Formula  Symmetry  System  Method  Remark  Result
amorphous In-Ga-Zn-O (In:Ga:Zn = 2:2:1)  -  H atom (of a hydroxyl; nearest O at 0.975 and 2.01 Å; its O has Ga at 1.90 Å (which has 4 O), In at 2.26 Å (5 O)) at interstitial H (charge -1; as a hydroxyl; nearest metals Ga at 2.3 Å, Ga at 2.8 Å, In at 2.9 Å, Zn at 2.9 Å and In at 3.3 Å)  LAK on r²SCAN geometries  such values missed their lab check, which had only other elements; a learned potential made the glass; metals trap two of the electrons, and in HSE06 such forms are almost never as stable as charge +1; includes a lasting rearrangement of the glass  ²H C_Q 0.271 MHz; quadrupole asymmetry parameter η 0.10
the gas-phase ligand exchange IrF6 + SiH(CH3)3 → IrHF5 + SiF(CH3)3  -  -  ωB97M-V//ωB97X-D3(BJ)  not checked against measurements; strong spin-orbit coupling is left out  molar reaction enthalpy Δ_rH at T = 298 K -172.0 kJ mol⁻¹; reaction Gibbs free energy (T = 100 °C, p = 1 bar) -184.1 kJ mol⁻¹; reaction Gibbs free energy (T = 200 °C, p = 1 bar) -186.9 kJ mol⁻¹; reaction Gibbs free energy (T = 300 °C, p = 1 bar) -189.7 kJ mol⁻¹; reaction Gibbs free energy (T = 400 °C, p = 1 bar) -192.4 kJ mol⁻¹
interstitial fluorine just below the Al/Rh-terminated (110) surface of RhAl  -  most stable subsurface site at depths of 2.15 to 4.3 Å, 1.3 F per nm²  r²SCAN+rVV10 on rescaled rev-vdW-DF2 geometries  the same calculation in rev-vdW-DF2 missed its lab check on pure metals; reference state: has an imaginary mode, so a lower structure may lie near  energy difference ΔE with respect to F at the surface adsorption site 4.74 eV
amorphous Al2O3 with 7.2 OH per nm²  -  tricarbonyl(cycloheptatriene)molybdenum adsorbed on a full inhibitor layer of aniline (bound by aniline + OH* → C6H6N* + H2O; 4.5 per nm²), less one molecule per cell,, 1.11 nm² cell, gas at 10 Pa  transition-state theory on HSE06-D3(BJ)//r²SCAN+rVV10  not checked against measurements; one patch of a glass that a learned potential made; the slab has a lower form; with estimated vibrations  common logarithm of the fraction of sites occupied by the intact molecule at equilibrium at 250 °C, disregarding reactions -7.7
[Co(C₆H₅N₃)(H₂O)₅]²⁺(aq) ⇌ [Co(C₆H₄N₃)(H₂O)₅]⁺(aq) + H⁺(aq)  -  ligand, in any protonation state: benzotriazole  ωB97M-V/SMD//B3LYP-D4 with no outer waters and a literature proton hydration energy  this method missed its lab check; the method's mean absolute error on like measurements is 4.1 log units  −log₁₀ K_a (T = 25 °C) 4.4; standard Gibbs energy of reaction (Δ_rG°) at 25 °C 24.9 kJ mol⁻¹
amorphous In-Ga-O with In:Ga = 1:5  -  O atom (bonded to 3 Ga at 1.85 to 1.91 Å), melt-quench model no. 1, without defects  r²SCAN with semicore states  such values missed their lab check; a learned potential made the glass  C_Q(¹⁷O) 5.54 MHz
Cu  Fm3̄m  [221] tensile deformation with full transverse and shear relaxation  GGA-PBEsol  not checked against measurements  critical engineering strain ε_c at peak tensile stress 6.7 %
(1̄11)-oriented monoclinic HfO₂ with a bare surface  -  gain peak (mostly the rock of CH3 bonded to N; the 2nd highest in wavenumber of 3 such) in the infrared difference spectrum (after less before, reacting groups only, field normal to the surface, 20 cm-1 line width) of the step SiMe3(NMe2) → SiMe3* + NMe2*, computational cell 1.3 nm² in area  r²SCAN+rVV10  such values missed their lab check in r2SCAN+rVV10; the product may have lower forms  band position (harmonic approximation) 1120 1/cm
monoclinic (P21/c) Hf0.5Zr0.5O2 with Mg on 3.12% of the cation sites and compensating vacancies on 1.56% of the O sites  -  stress-free, one quasi-random Zr16Hf15MgO63 cell  HSE06 on r²SCAN+rVV10 geometries  not checked against measurements  highest occupied energy level vs. that of the polar Pca2_1 polymorph, aligned on the anions 0.02 eV; ΔE_C relative to the polar Pca21 phase (aligned at the anions) 0.15 eV
clean AlN(10-10)  -  reaction SiH4(g) → SiH3* + H* (dissociative adsorption; SiH3 goes to the N atom and H to the Al atom) at two bonded surface atoms (bare Al and bare N), 1.23 nm² cell  r²SCAN+rVV10  -  Bader charge on the reacting Al atom in the transition state 2.48 e; Bader charge on the reacting N atom in the transition state -2.40 e; Bader charge on the reacting Si atom in the transition state 2.77 e; Bader charge on the reacting H atom in the transition state -0.80 e
gas-phase dissociative electron attachment e⁻ + SnMe(OH)2 → Sn(OH)2 + CH3⁻  -  -  CCSD(T)//ωB97X-D3(BJ)  not checked against measurements  thermochemical onset at 0 K 0.68 eV
gas-phase electron-impact dissociative ionization e + AlF(OH)₂ → Al(OH)₂⁺ + F + 2e  -  -  ωB97M-V//ωB97X-D3(BJ)  not checked against measurements; a structure keeps a stray imaginary mode  thermochemical onset at 0 K 13.92 eV
Mo  Im3̄m  Zn_Mo at the 1/2⟨111⟩ screw dislocation, dislocation with b = 1/2⟨111⟩ lying along ⟨111⟩, defect–image distance 8.1 Å along the line  GGA-PBEsol  the same calculation in r2SCAN missed its lab check in other metals  E_b to the dislocation, positive if attractive 0.57 eV
rutile-type TiO₂–ZrO₂ superlattice with (110) interfaces  -  alternating 3 and 1 cation layers, zero stress, space group Pm  DD-PBE0 on r²SCAN+rVV10 geometries  not checked against measurements; the rutile cell can't hold a distortion that may lower it; functionals give different space groups  computed bandgap energy 3.56 eV
N on O's site in amorphous In-Ga-Zn oxide (In:Ga:Zn = 2:3:1)  -  at an O site originally bonded to Ga at 1.81 Å, Ga at 1.87 Å, In at 2.25 Å  HSE06 (relaxed in HSE06)  a learned potential made the glass; not checked against measurements, and a related check on crystals missed; one site in one model  (+/0) thermodynamic transition level below the conduction band edge 0.96 eV; (0/-) thermodynamic transition level below the conduction band edge 1.43 eV; (+/-) thermodynamic transition level above the valence band edge 1.44 eV; (+/0) thermodynamic transition level above the valence band edge 1.67 eV; (0/-) thermodynamic transition level above the valence band edge 1.21 eV
Ta(NH)Br* + HBr* formation from Ta(HBr)(NH)Br* on the (101̄1) plane of ε-TaN with a terminating N layer  -  -  RPBE//rev-vdW-DF2  the saddle is mainly another motion than the bond's breaking; further bonds break past the saddle  E_a from the adsorbed reactant 0.58 eV
CHf  Fm3̄m  neutral C-site vacancy (V_C), C chemical potential set to that of the pure element  PBEsol on rescaled r²SCAN geometries  not checked against measurements  defect formation enthalpy ΔH_f 1.21 eV
unimolecular decomposition RuH₂(CO)₃⁻ → CO + RuH₂(CO)₂⁻ in vacuum  -  -  ωB97M-V//ωB97X-D3(BJ)  not checked against measurements  0 K dissociation energy 1.61 eV
amorphous Al₂O₃ capacitor with Mo(110) electrodes and 6.2 excess O atoms per nm²  -  Mo atom (bonded to 11 Mo at 2.52 to 3.18 Å; bonded to the added Mo; in the electrode's outer plane) at Mo on Al's site (1.9 Å into the amorphous Al2O3 from the electrode's outer plane) in a stack  PBEsol ΔSCF on r²SCAN geometries  atoms' shifts narrowly missed their lab check; one small model of the interface; the stack has a lower, rebuilt form; includes a wider rearrangement of the stack  ΔE_B(Mo 3d) relative to the same atom in the defect-free system -0.30 eV; Mo 3d chemical shift due to initial-state effects, relative to the same atom in the defect-free system -0.41 eV; Mo 3d chemical shift due to final-state effects, relative to the same atom in the defect-free system 0.11 eV
a Si dangling bond (backed by one Ge, one O and one Si) near the interface of HfO2/SiO2 on Si0.5Ge0.5(001) strained to Si  -  0.4 Å into the Si0.5Ge0.5 from interface 4, the lower (001) face of Si0.5Ge0.5 against SiO2, total charge +1, reaction: Si-H + H in a bond of the channel → bare Si + H2  r²SCAN  one path at one site in one model; only H's modes are counted; the same calculation in HSE06 missed its lab check  zero-point energy correction to the forward activation energy, with hydrogen -0.083 eV; ZPE correction to E_a,fwd with D in place of H -0.059 eV; ZPVE correction to the reverse reaction barrier with H -0.048 eV; zero-point vibrational energy correction to the reverse activation barrier, deuterium isotope -0.034 eV; ΔZPE of reaction for H -0.035 eV; ZPE correction to the reaction energy (D) -0.025 eV
CdI2-type HfS₂  -  substitutional Sn impurity at the Hf site (Sn_Hf)  DD-RSH-CAM  -  max. stable charge state q 0.00 e
amorphous Si₃N₄ (NH₂: 4.3 nm⁻², NH: 4.3 nm⁻²)  -  O atom (in a molecule with no bond to the surface; bonded to H and C; donating an H bond to N) of intact adsorbed HCOOH, adsorbed at an areal density of 0.86/nm²  r²SCAN ΔSCF on r²SCAN+rVV10 geometries  not checked against measurements; one small patch, and a learned potential made the glass; the surface is metastable, as it has a lower form  ΔBE(O 1s) vs. O bonded to H and C in HCOOH(g) -3.69 eV; initial-state part of the O 1s shift (relative to O bonded to H and C in gaseous HCOOH) -1.72 eV; final-state (screening) part of the O 1s shift (relative to O bonded to H and C in gaseous HCOOH) -1.97 eV
bond breaking in a free OsI molecule to give neutral Os and I atoms  -  -  CCSD(T)//ωB97X-D3(BJ)  not checked against measurements  bond dissociation energy at 0 K 2.21 eV
gas-phase electron-impact dissociative ionization e + CFClBr₂ → CFClBr⁺ + Br + 2e  -  -  r²SCAN-D4//ωB97X-D3(BJ)  -  thermochemical onset at 0 K 10.50 eV